First-principles data

- rhombohedral SrSiO3 (R-3m): GGA-PBEsol ΔH_f -2.89 eV atom⁻¹; vs measured: SrSiO3 (C2/c): formation enthalpy -1633.9 kJ/mol (298 K)
- monoclinic Si8CGe7 (Pm): r2SCAN+SOC ΔH_f 0.13 eV atom⁻¹